Calculated properties

* Mg segregated at the Σ7 (321)[-111] symmetric tilt grain boundary in fcc Ir, Ir substitutional site, 1.4 Å off the boundary plane, 1 solute/0.83 nm²: r²SCAN (remark: this method missed its lab check) E_seg relative to a substitutional site in bulk Ir (negative if bound) 0.08 eV